Simulation summary

amorphous gallium zinc oxide with an atomic Ga:Zn ratio of 5:1, O atom (bonded to 3 Ga; 2.71 Å from the defect) at interstitial H (charge -1; as H on metal; nearest metals Ga at 1.6 Å, Ga at 2.7 Å, Ga at 3.2 Å, Ga at 3.2 Å and Zn at 3.4 Å)
functional: DFT-r2SCAN
remark: not checked against measurements; a learned potential made the glass; usually not the lowest form at this charge; includes a lasting rearrangement of the glass; without the cell's charged background, about 0.2 eV higher per unit of positive charge; with the core hole its sign may differ
initial-state O 1s binding-energy shift (relative to its element's mean in the defect-free film): -0.80 eV
initial-state O 1s binding-energy shift (relative to the same atom without the defect): -0.45 eV

amorphous indium zinc oxide with an atomic In:Zn ratio of 2:1, O atom (of a hydroxyl; neighbours In at 2.25 Å (which has 5 O), In at 2.29 Å (6 O), In at 2.32 Å (6 O); H at 0.971 Å; 0.97 Å from the defect) at interstitial H (charge +1; as a hydroxyl; nearest metals Zn at 2.4 Å, In at 2.6 Å, Zn at 2.8 Å, In at 2.9 Å and In at 2.9 Å)
functional: DFT-r2SCAN
remark: not checked against measurements; a learned potential made the glass; without the cell's charged background, about 0.2 eV higher per unit of positive charge; with the core hole its sign may differ
initial-state O 1s binding-energy shift (relative to its element's mean in the defect-free film): 0.77 eV
initial-state O 1s binding-energy shift (relative to the same atom without the defect): 1.60 eV

amorphous indium gallium oxide with an atomic In:Ga ratio of 3:1, O atom (bonded to 3 In and 1 Ga; to 2 In and 1 Ga without the defect; 2.52 Å from the defect) at interstitial H (charge -1; as H on metal; nearest metals In at 1.9 Å, In at 2.0 Å, Ga at 2.7 Å, In at 3.2 Å and In at 3.2 Å)
functional: DFT-r2SCAN
remark: not checked against measurements; a learned potential made the glass; usually not the lowest form at this charge; includes a lasting rearrangement of the glass; without the cell's charged background, about 0.2 eV higher per unit of positive charge; with the core hole its sign may differ
initial-state O 1s binding-energy shift (relative to its element's mean in the defect-free film): 0.28 eV
initial-state O 1s binding-energy shift (relative to the same atom without the defect): 0.25 eV

non-crystalline In–Ga–Zn oxide with [In]:[Ga]:[Zn] = 2:1:3, O atom (bonded to 4 In; 2.72 Å from the defect) at interstitial H (charge -1; as a hydroxyl; nearest metals Zn at 2.2 Å, In at 2.4 Å, In at 2.6 Å, Zn at 2.7 Å and Zn at 2.8 Å)
functional: DFT-r2SCAN
remark: not checked against measurements; a learned potential made the glass; it may ionize in a larger cell; metals trap two of the electrons, and in HSE06 such forms are almost never as stable as charge +1; without the cell's charged background, about 0.2 eV higher per unit of positive charge; with the core hole its sign may differ
initial-state O 1s binding-energy shift (relative to its element's mean in the defect-free film): -0.24 eV
initial-state O 1s binding-energy shift (relative to the same atom without the defect): 0.15 eV